Simulation summary

Formula, Space group, System, Method, Remark, Result, experimental value
Fe5Mn24, Fmm2, -, r2SCAN, the magnetic order is undecided, magnetization M 0.00 μB/atom, -
Zr2CuGe4, Cmcm, (111) surface, r2SCAN, -, surface formation energy 1.54 J/m², -
Al2Cu3Sc(10-12) surface, P6_3/mmc, -, r2SCAN, -, work function 4.01 eV, -
In2Zn3O6, P1, -, HSE06, -, theoretical min. direct gap 2.46 eV; theoretical electronic band gap E_g with SOC included 2.44 eV; mass per unit volume 6.23 g cm⁻³; energy relative to competing phases 37 meV atom⁻¹, "In2Zn3O6 (lamellar, wurtzite-type ZnO slabs interspersed with InO3 lamella, R-3m): band gap 2.6 eV"
SnInS3(11-23) surface, R-3, -, r2SCAN+rVV10, -, surface formation energy 0.30 J/m², -
WDySrNaO6, F-43m, -, r2SCAN+rVV10, 4f moments left out, magnetization M 0.00 μB/atom, -
orthorhombic PtGe, -, -, r2SCAN, -, average interband ε_2 from 800 to 2500 nm 26.2; mean absorption cross section per unit volume of a small sphere in water at wavelengths from 700 to 1350 nm 5.9 μm² per μm³; mean absorption cross section per unit volume of a small sphere in water at wavelengths from 400 to 700 nm 11.4 μm² per μm³, -
FeOF, P4_2/m, -, "r2SCAN+U, quasi-harmonic to first order", -, "orientation-averaged CLTE at room temperature calculated with r²SCAN+U 8.0 ×10⁻⁶ K⁻¹; mean linear thermal expansion coefficient from 300 to 1000 K calculated with r2SCAN+U 9.5 ×10⁻⁶ K⁻¹; mean Grüneisen coefficient at room temperature using Hubbard-corrected r2SCAN 1.11; r2SCAN+U thermal pressure coefficient at room temperature 3.34 MPa/K; lattice thermal expansion coefficient d(ln a)/dT at room temperature (r²SCAN+U) 7.6 ×10⁻⁶ K⁻¹; axial thermal expansivity α_b (r²SCAN+U, T = 300 K) 7.6 ×10⁻⁶ K⁻¹", -